* amorphous In-Zn oxide (In:Zn = 1:1), O atom (neighbours Zn at 1.90 Å (which has 4 O), Zn at 1.96 Å (4 O), In at 2.18 Å (5 O), In at 2.44 Å (6 O); 1.56 Å from the defect) at an O vacancy (charge +2; the missing O was bonded to 3 In and 2 Zn; nearest metals In at 2.0 Å, In at 2.4 Å, Zn at 2.5 Å, Zn at 2.7 Å and In at 2.7 Å): r2SCAN with a full core hole (remark: such values missed their lab check; a learned potential made the glass) shift in the O K-edge absorption threshold with respect to the same atom without the defect -0.48 eV, O K-edge NEXAFS centroid shift referenced to the same atom without the defect -0.07 eV
* amorphous In-Ga-Zn oxide (In:Ga:Zn = 10:1:1), O atom (neighbours In at 2.08 Å (which has 6 O), In at 2.18 Å (6 O), In at 2.26 Å (6 O), In at 2.63 Å (5 O); 2.6 Å from the defect) at an O vacancy (charge 0; the missing O was bonded to 2 In and 1 Zn; nearest metals In at 1.7 Å, In at 1.9 Å, Zn at 2.1 Å, In at 3.4 Å and In at 3.5 Å): r2SCAN with half a core hole (remark: such values missed their lab check; a learned potential made the glass; it may ionize in a larger cell) shift in the O K-edge absorption threshold with respect to the same atom without the defect -0.35 eV, O K-edge NEXAFS centroid shift referenced to the same atom without the defect -0.22 eV